Calculated properties

* Ca2Au2Bi (space group Cmmm): r2SCAN+rVV10 Fermi-level DOS including spin-orbit effects 0.25 per eV per atom
* Sc5Se5S2 (space group C2/m): r2SCAN meta-GGA Sc 3d projected DOS at the Fermi level (states/eV per Sc atom) 0.43, Se 4p projected DOS at the Fermi level (states/eV per Se atom) 0.029, S 3p projected DOS at the Fermi level (states/eV per S atom) 0.020